Simulation summary

| compound | space group | case | theory | result |
|---|---|---|---|---|
| Sc2Nb2Fe2SiGe3 | Cm, #8 | - | r2SCAN+SOC | density of states within about 0.2 eV of the Fermi level 0.645 states/eV per atom |
| Ni2AuSn4 | R-3m, #166 | - | BLYP | density of states within about 0.2 eV of the Fermi level 0.382 states/eV per atom |
| Ni5Ge2Si3 | P2/m | - | r2SCAN+rVV10 | density of states within about 0.2 eV of the Fermi level 0.388 states/eV per atom |
| Ca2PdCuP2 | P-6m2, #187 | +2% biaxial strain in the (0001) plane | GGA-PBEsol | density of states within about 0.2 eV of the Fermi level 0.322 states/eV per atom; energy relative to the unstrained cell 11.02 meV/atom; mean in-plane stress, positive in tension 4.576 GPa |